Simulation summary

compound  system  functional  remark  result
cyclo[C(CCH)CCHCHCHCH] adsorbed on Mo(110) precovered with 10.7 O per nm²  A = 1.12 nm²  rev-vdW-DF2  the layer rearranges into a higher form than its reference, and a lower one may exist; the layer has a lower arrangement that the search missed  minimum adsorbate–surface C–Mo distance 2.12 Å; max. C-C bond length (adsorbate) 1.47 Å
abstraction AlH(CH3)2(g) + OH(g) → AlH(CH2)(CH3)(g) + H2O(g)  -  transition-state theory with Eckart tunneling on r2SCAN-D4//ωB97X-D3(BJ)  in ωB97M-V at 300 °C it's limited by collisions, so only an upper bound; overstated, as the saddle lies below the reactants; the pair may be trapped as a complex  base-10 logarithm of the limiting high-pressure rate constant k∞ in cm³ molecule⁻¹ s⁻¹ at 100 °C -9.2; base-10 logarithm of the limiting high-pressure rate constant k∞ in cm³ molecule⁻¹ s⁻¹ at 200 °C -9.2; base-10 logarithm of the limiting high-pressure rate constant k∞ in cm³ molecule⁻¹ s⁻¹ at 300 °C -9.1; base-10 logarithm of the limiting high-pressure rate constant k∞ in cm³ molecule⁻¹ s⁻¹ at 400 °C -9.1